Computed values

* amorphous SiO2 with 4.1 Si-CH3 groups/nm², Cl atom (bonded to Hf; Cl-Hf 2.40 Å; one of 2 alike) of intact adsorbed HfCl4, 0.69 nm⁻² coverage: HSE06 ΔSCF on r2SCAN+rVV10 geometries (remark: not checked against measurements; one small patch, and a learned potential made the glass; at best metastable, as a reacted form is lower) Cl 2p3/2 core-level shift with respect to Hf-bound Cl in gaseous HfCl4 -2.95 eV
* adsorbate-free Si(100) with buckled Si-Si dimers in a p(2×2) arrangement, Cl atom (in Cl2HSi; bonded to Si; one of 2 alike) of reacted SiHCl3 (split into Cl2HSi (on Si) and Cl (on Si)), 0.85 nm⁻² coverage: HSE06 ΔSCF on r2SCAN+rVV10 geometries (remark: not checked against measurements; other products may be lower) Cl 2p3/2 core-level shift with respect to Si-bound Cl in gaseous SiHCl3 -1.83 eV
* bare monoclinic HfO2(001), Cl atom (bonded to Mo) of intact adsorbed MoO2Cl2, coverage 0.95 per nm²: r2SCAN ΔSCF on r2SCAN+rVV10 geometries (remark: not checked against measurements; the surface is metastable, as it has a lower form; partly dissociated, with a bond stretched by over 18%; at best metastable, as a reacted form is lower; a bond of the surface opens) Cl 2p3/2 core-level shift with respect to Mo-bound Cl in gaseous MoO2Cl2 -2.70 eV, Cl 2p3/2 initial-state shift vs. Mo-bound Cl in MoO2Cl2(g) -1.24 eV, final-state component ΔE_final of the Cl 2p3/2 shift from Cl bonded to Mo in MoO2Cl2 gas -1.46 eV
* bare Ru(0001), Cl atom (bonded to 3 Ru of the surface; one of 4 alike) of reacted SnCl4 (split into Sn (on Ru) and 4 × Cl (on Ru)), coverage 0.99 per nm²: PBEsol ΔSCF on r2SCAN+rVV10 geometries (remark: not checked against measurements; other products may be lower) Cl 2p3/2 binding energy shift relative to Cl bonded to Sn in gas-phase SnCl4 (work function of the adsorbate-free surface added) -2.15 eV
* bare Ir(111), Cl atom (bonded to Al, and to Ir of the surface) of intact adsorbed AlMeCl2, coverage 0.98 per nm²: PBEsol ΔSCF on r2SCAN+rVV10 geometries (remark: not checked against measurements) core-level Cl 2p3/2 binding-energy shift (relative to Cl bonded to Al in gaseous AlMeCl2, after adding the adsorbate-free surface's work function) -1.69 eV
* clean Mo(110), Cl atom (in Cl2Mo; bonded to Mo, and to Mo of the surface) of the adsorbed product of the step MoCl3* → MoCl2* + Cl* (earlier: MoCl5 dissociates at its bond to Cl, then the fragment gives Cl to the face), 0.89 nm⁻² coverage: RPBE ΔSCF on r2SCAN+rVV10 geometries (remark: not checked against measurements; the product may have lower forms) Cl 2p3/2 binding energy shift relative to Cl bonded to H in gas-phase HCl (work function of the adsorbate-free surface added) -4.07 eV
* RuAl(110) (clean surface), Cl atom (bonded to Si, and to Ru of the surface; one of 2 alike) of intact adsorbed SiCl4, 1.00 nm⁻² coverage: RPBE ΔSCF on r2SCAN+rVV10 geometries (remark: not checked against measurements; at best metastable, as a reacted form is lower) Cl 2p3/2 binding energy shift relative to Cl bonded to Si in gas-phase SiCl4 (work function of the adsorbate-free surface added) -1.41 eV
* amorphous InGaZnO4 with 6.9 OH per nm², Cl atom (bonded to Al; accepting an H bond from O; one of 2 alike) of intact adsorbed AlCl3, coverage 0.86 per nm²: PBEsol ΔSCF on r2SCAN+rVV10 geometries (remark: not checked against measurements; one small patch, and a learned potential made the glass; the surface is metastable, as it has a lower form; a bond of the surface opens) Cl 2p3/2 core-level shift with respect to Al-bound Cl in gaseous AlCl3 -2.54 eV
* a-Al2O3 functionalized with OH at 7.2 groups/nm², Cl atom (no bond to the surface; accepting 3 H bonds from O) of reacted SiMe3Cl (split into C3H9Si (on O) and Cl (with no bond to the surface)), 0.90 nm⁻² coverage: r2SCAN ΔSCF on r2SCAN+rVV10 geometries (remark: not checked against measurements; one small patch, and a learned potential made the glass; the surface is metastable, as it has a lower form; other products may be lower) Cl 2p3/2 XPS chemical shift from Cl bound to Si in gas-phase chlorotrimethylsilane (TMSCl) -2.15 eV, initial-state part of the Cl 2p3/2 shift (relative to Cl bonded to Si in gaseous SiMe3Cl) -0.98 eV, final-state (screening) part of the Cl 2p3/2 shift (relative to Cl bonded to Si in gaseous SiMe3Cl) -1.17 eV